Simulation summary

* Ge(110) with a monolayer of H (one on each outermost Ge atom), etch step (*Ge)(*GeH)GeF2 + HF(g) + H2O(g) → (*Ge)GeF3 + *GeH2 + H2O(g) (HF breaking the Ge-Ge chain bond, with H2O as the proton's relay; once the site has reacted with 1 HF), simulation box with 1.36 nm² in-plane area: r2SCAN+rVV10 change in the cell's outward dipole (at the transition state, from the surface before the step) 0.09 e Å, Hirshfeld charge of the reacting F atom (at the transition state) -0.18 e, Hirshfeld charge of the reacting O atom (at the transition state) -0.11 e, change in the cell's outward dipole (after the step, with any gaseous product gone, from the surface before the step) -0.18 e Å
* bare Si(100), with buckled dimers (p(2×2)), reaction ZrCl4 → ZrCl3* + Cl* (dissociative adsorption), simulation box cross-sectional area: 1.18 nm2: r2SCAN+rVV10 (remark: the saddle covers only a later part of the step) change in the cell's outward dipole (at the transition state, from the surface before the step) -0.06 e Å, Hirshfeld charge of the reacting Zr atom (at the transition state) 0.78 e, Hirshfeld charge of the reacting Cl atom (at the transition state) -0.10 e
* a-SiO₂ surface with OH coverage of 4.1 nm⁻², etch step (*O)3SiF + H2S(g) → (*O)2SiF(SH) + *OH (H2S breaking the Si-O back bond), central Si with r(Si–F) = 1.58 Å and r(Si–O) = 1.60, 1.61, 1.63 Å before reaction, scissile bond 1.63 Å, A_cell = 1.45 nm²: r2SCAN+rVV10 (remark: one patch of a glass that a learned potential made; one site of one small amorphous model; the reference surface relaxed to a lower form; the surface is metastable, as it has a lower form) change in the cell's outward dipole (with the products adsorbed, from the surface before the step) 0.50 e Å
* β-Si₃N₄(0001) with NH₂ and NH coverages of 6.0 and 6.0 nm⁻², etch step (*N)2(*NH)SiF + HF(g) + H2O(g) → (*N)2SiF2···*NH2 + H2O(g) (HF adding across the Si-N back bond (to *NH), with H2O as the proton's relay; biaxially strained by +4%), simulation box with 1.62 nm² in-plane area: r2SCAN+rVV10 (remark: the saddle covers only part of the step) change in the cell's outward dipole (at the transition state, from the surface before the step) -0.84 e Å